Calculated properties

## N2YZr(11-20) surface (R-3m, rhombohedral), 13.2 Å thick layer
DFT (r2SCAN) results
mean nearest-neighbour distance: 2.250 Å
height difference between the highest and lowest nuclei in the film: 11.75 Å
minimum nearest-neighbour distance: 2.128 Å

## As2BaIrRu(100) surface (I-4m2, tetragonal), 6.1 Å thick layer
DFT (r2SCAN) results
mean nearest-neighbour distance: 2.593 Å
height difference between the highest and lowest nuclei in the film: 4.558 Å
minimum nearest-neighbour distance: 2.356 Å

## AlAsO4(100) surface (P21, monoclinic), 13.3 Å thick layer
DFT (r2SCAN) results
mean nearest-neighbour distance: 1.687 Å
height difference between the highest and lowest nuclei in the film: 12.50 Å
minimum nearest-neighbour distance: 1.658 Å

## B4Ni(11-20) surface (R-3m, rhombohedral), 10.1 Å thick layer
DFT (r2SCAN) results
mean nearest-neighbour distance: 1.732 Å
height difference between the highest and lowest nuclei in the film: 8.575 Å
minimum nearest-neighbour distance: 1.618 Å